Simulation summary

With r2SCAN+rVV10, we obtain for Sn2CdI4Br2 [C2/m] a directional harmonic mean hole mass ⟨1/mh*⟩⁻¹ of 0.952 mₑ, a VRH shear modulus G of 6.81 GPa, a Young's modulus (Voigt–Reuss–Hill average) of 17.71 GPa, a highest Γ-point phonon frequency of the simulation cell of 147.6 cm^-1 and a polycrystalline Poisson's ratio ν (Hill average) of 0.301.
Calculations on MgAsSe3 [R-3] with r2SCAN+D3(BJ) (remark: doubtful) yield a directional harmonic mean hole mass ⟨1/mh*⟩⁻¹ of 0.895 mₑ.
Calculations on Al2Zn3S5Se [R3] with r²SCAN yield a directional harmonic mean hole mass ⟨1/mh*⟩⁻¹ of 1.239 mₑ.
With DFT-LDA, we obtain for AgIO3 [R3m] a directional harmonic mean hole mass ⟨1/mh*⟩⁻¹ of 1.143 mₑ.
Calculations on NaYSSe [R3m] with r²SCAN yield a directional harmonic mean hole mass ⟨1/mh*⟩⁻¹ of 0.573 mₑ.
Calculations on strontium yttrium oxide (SrY2O4) [Cmcm] with r2SCAN+rVV10 (remark: doubtful) yield a directional harmonic mean hole mass ⟨1/mh*⟩⁻¹ of 1.474 mₑ.
With GGA-PBEsol, we obtain for Cs2RbTeF [P4/mmm] a directional harmonic mean hole mass ⟨1/mh*⟩⁻¹ of 0.530 mₑ, a VRH shear modulus G of 10.87 GPa, a Young's modulus (Voigt–Reuss–Hill average) of 27.38 GPa, a C11 of 39.39 GPa and a C12 of 7.42 GPa.
Calculations on Pt2RbCsFr2H4 [Amm2] with HISS (remark: doubtful) yield a directional harmonic mean hole mass ⟨1/mh*⟩⁻¹ of 2.070 mₑ.
With MGGAC, we obtain for In2Ga5Sb7 [R3m] a directional harmonic mean hole mass ⟨1/mh*⟩⁻¹ of 0.220 mₑ.
With DFT-LDA, we obtain for Mg2HgZn2Te5 [R3m] a directional harmonic mean hole mass ⟨1/mh*⟩⁻¹ of 0.219 mₑ.
With GLLB-SC, we obtain for Zn2HgMgS4 [P3m1] a directional harmonic mean hole mass ⟨1/mh*⟩⁻¹ of 0.550 mₑ.
Calculations on CdSn2I6 [C2/m] with r2SCAN+rVV10 yield a directional harmonic mean hole mass ⟨1/mh*⟩⁻¹ of 0.697 mₑ.
Calculations on LaCsSe2 [R-3m] with LAK yield a directional harmonic mean hole mass ⟨1/mh*⟩⁻¹ of 0.719 mₑ.
With r²SCAN, we obtain for magnesium gallium selenide (MgGa2Se4) [I-42m] a directional harmonic mean hole mass ⟨1/mh*⟩⁻¹ of 0.697 mₑ.
Calculations on GaY2Lu2N5 [R-3m] with AM05 (remark: doubtful: the gap is so narrow that the bands may be inverted) yield a directional harmonic mean hole mass ⟨1/mh*⟩⁻¹ of 0.460 mₑ.
Calculations on AuAgF6 [P312] with DFT-LDA (remark: doubtful) yield a directional harmonic mean hole mass ⟨1/mh*⟩⁻¹ of 0.826 mₑ.